Calculated properties

Crystal, Space group, Theory, Remark, Average distance from the Al site to its 9 nearest neighbors [Å]
VAl2F4, "I4/mmm, #139", DFT-PBEsol, doubtful, 3.076
Al2Cu2S2TeSe, Cm, hybrid DFT (HSE06), -, 2.826